DFT results

We ran HSE06 hybrid DFT on SrInP (P4/nmm) and found that its calculated band gap is 0.00 eV.
When Ti₄CuZn (P4/mmm) is calculated with r2SCAN meta-GGA, the calculated band gap is 0.00 eV.
When the (11-20) surface of Fe2PtNi (R-3m) (6.5 Å film) is calculated with HSE12s, the calculated band gap is 0.00 eV.
When Ba₂GaSnAs (P2₁/m) is calculated with HSE12s+SOC, the calculated band gap is 0.20 eV.